Simulation summary

We ran r2SCAN meta-GGA on NaYVO4F (C2/m, No. 12) and found that its effective mass of electrons is 1.90 mₑ.
When BaIr2Si2 (P21/c, No. 14) is calculated with r2SCAN meta-GGA, the second-order elastic constant C11 is 205 GPa, the second-order elastic constant C12 is 109 GPa, the second-order elastic constant C13 is 93.7 GPa, the second-order elastic constant C22 is 154 GPa, the second-order elastic constant C23 is 109 GPa and the second-order elastic constant C33 is 185 GPa.